compound	case	functional	remark	energy of the highest occupied electronic state in the slab's upper half, with the vacuum level at zero [eV]	CBM of the slab's upper half vs. vacuum [eV]
rearranged, otherwise clean β-Ga2O3(010) slab with HF adsorbed at an areal density of 7.3 nm⁻²	1.37 nm² slab cell	r2SCAN+rVV10	a rebuilt layer, which a real surface needn't reach	-8.70	-4.31
initially bare anatase TiO2(101), after replacing 2.6 O per nm² by 2 Br each	1.16 nm² cell	HSE06//r2SCAN+rVV10	-	-7.72	-5.49
HCl-adsorbed β-Si3N4(10-10) (1.5 molecules/nm², initially bare)	1.32 nm² slab cell	HSE06//r2SCAN+rVV10	a rebuilt layer, which a real surface needn't reach	-5.95	-2.72
initially bare α-quartz SiO2(0001), closed by siloxane bridges, after adsorbing 0.7 HCl per nm²	1.44 nm² cell	r2SCAN+rVV10	a rebuilt layer, which a real surface needn't reach	-8.47	-2.15
rearranged, initially bare m-HfO2(001) slab with O replaced at an areal density of 2.8 nm⁻² by 2 Br per O	1.05 nm² slab cell	HSE06//r2SCAN+rVV10	a rebuilt layer, which a real surface needn't reach	-7.99	-3.12